Crystal  Case  Functional  Nuclear quadrupole coupling constant of ¹⁷O [MHz]  Integrated spin magnetization in the atom's Voronoi volume [electrons]
monoclinic ZrO₂  F_O-Nb_Zr pair, charge +1, spin 1/2, on the O site with 3 Zr at a mean 2.09 Å, about C1 symmetry, nucleus: O with 1 Nb at 2.08 Å and 3 Zr at 2.19 to 2.29 Å, 2.08 Å from the atom with the most spin  r²SCAN on HSE06 geometries  -1.66  0.031
monoclinic HfO₂  Al_Hf-W_Hf pair, charge 0, spin 1/2, about C1 symmetry, nucleus: O with 1 W at 1.96 Å and 2 Hf at 2.13 to 2.17 Å, 1.96 Å from the atom with the most spin  r²SCAN on HSE06 geometries  -3.53  0.045